Calculated properties

CHC(ads) on Rh(211), 1.07 nm² cell by rev-vdW-DF2 (remark: the surface itself rearranges) → adlayer formation energy per adsorbate at 8.4/nm², with gaseous CH4 and H2 as reference states 2.48 eV, adlayer formation energy per adsorbate at 9.4/nm², with gaseous CH4 and H2 as reference states 2.59 eV, adlayer formation energy per adsorbate at 11.2/nm², with gaseous CH4 and H2 as reference states 2.98 eV
the reaction CH3C(O)CHC(CH2)O* → CH2C(O)CHC(CH2)O* + H* on Ru(0001) by rev-vdW-DF2 (remark: not checked against measurements) → ΔE of reaction with adsorbates at infinite separation -0.60 eV
gaseous Si(CH2SiMe3)(OMe)3 by PBE0-D3(BJ) → permanent dipole moment 1.10 D, E_HOMO -7.81 eV, calculated E_gap (HOMO-LUMO) 7.55 eV, zero-point vibrational energy (ZPVE) 701.6 kJ mol⁻¹, molar entropy under standard conditions of pressure, 298 K 605 J/(mol K), strongest infrared absorption peak, harmonic wavenumber 1147 cm-1
AlSb, Cr atom occupying an Al lattice site by r²SCAN+rVV10 with HSE06 band edges (remark: spin-orbit coupling matters here, and is left out; less sure for a partly filled d or f shell; this method missed its lab check) → (1+/0) CTL above the VBM 0.29 eV, (1+/0) CTL below the CBM 1.46 eV, (0/1-) CTL above the VBM 0.82 eV, (0/1-) CTL below the CBM 0.94 eV, (1-/2-) CTL above the VBM 1.45 eV, (1-/2-) CTL below the CBM 0.31 eV
amorphous SiO2 surface at a coverage of 4.1 Si-CH3 groups per nm², F atom (bonded to Hf; F-Hf 1.94 Å; one of 2 alike) of intact adsorbed HfF4, coverage 0.69 per nm² by PBEsol ΔSCF on r²SCAN+rVV10 geometries (remark: not checked against measurements; one small patch, and a learned potential made the glass) → F 1s BE shift (reference: F attached to Hf in HfF4 vapor) -3.34 eV
an isolated pair of neutral P and Ge atoms, lowest electronic state found, spin-unrestricted by scalar-relativistic r²SCAN → number of excess majority-spin electrons at a distance of 1.1 Å 1, number of excess majority-spin electrons at a distance of 1.2 Å 1, number of excess majority-spin electrons at a distance of 1.3 Å 1, number of excess majority-spin electrons at a distance of 1.4 Å 1, number of excess majority-spin electrons at a distance of 1.5 Å 1, number of excess majority-spin electrons at a distance of 1.6 Å 1
cubic Cu (space group Fm-3m), exchange of a solute Fe atom with a neighboring Cu vacancy, 2.53 Å jump with fractional vector 0, 0.5, 0.5 by r²SCAN (remark: not checked against measurements) → activation barrier for the jump 0.70 eV
amorphous phase of InGaZnO4 (270 K/ps quench), O atom (bonded to 1 In, 1 Ga and 2 Zn; 3.09 Å from the defect) at an O vacancy (charge +2; the missing O was bonded to 2 In and 1 Zn; nearest metals Zn at 2.0 Å, In at 2.5 Å, In at 2.6 Å, Zn at 2.8 Å and Zn at 3.0 Å) by r²SCAN (remark: not checked against measurements; a learned potential made the glass; includes a lasting rearrangement of the glass; without the cell's charged background, about 0.2 eV higher per unit of positive charge; with the core hole its sign may differ) → initial-state ΔBE(O 1s) vs. the O mean in the defect-free film 0.29 eV, defect-induced initial-state shift in the O 1s binding energy of the same atom 0.13 eV
cyclo[CH2CH2CH2CHCH] adsorbed on Si-terminated ZrSi2(021) (axes c < a < b) by detailed balance with unit sticking on optB88-vdW//rev-vdW-DF2 (remark: the same calculation in rev-vdW-DF2 missed its lab check on binding energies) → log10 k_des(200 °C) in s⁻¹ 4.9, log10 k_des(300 °C) in s⁻¹ 7.2, log10 k_des(400 °C) in s⁻¹ 8.8
otherwise bare Si0.75Ge0.25(001)-2×1, reaction H* + H* → H2(g) (recombinative desorption) at neighbouring atoms of two dimers in one row (Si-H and Si-H), 2.41 nm² cell by r²SCAN+rVV10 (remark: not checked against measurements; one random arrangement of the alloy) → ΔE_rxn (separated products) 1.81 eV, ΔE_rxn (adsorbed products, before desorption) 1.74 eV, desorption energy of the gas-phase product 0.06 eV
aqueous-phase oxidative attack of H2O2 on the Ge–Ge bond of a GeH2(GeH3)-GeH3 cluster representing germanium, 3 further explicit waters, etchant at 1 mol/L, one-step oxidation by ωB97M-V/SMD//B3LYP-D4 (remark: this method missed its lab check) → ΔGRC relative to isolated reactants (T = 25 °C) 27.9 kJ mol⁻¹, Gibbs energy ΔG of the post-reactive complex relative to the reactants at infinite separation (25 °C) -324.9 kJ mol⁻¹
RP-phase Sr3Zr2O7, (001) film at -2% biaxial strain, space group Cmc21, the ideal Ruddlesden-Popper cell's axes a ≤ b, single domain at 0 K and fixed strain by PBEsol (remark: not checked against measurements) → smallest principal component of the static permittivity tensor 20.4, middle eigenvalue of the static dielectric tensor 29.0, ε_static (largest eigenvalue) 34.2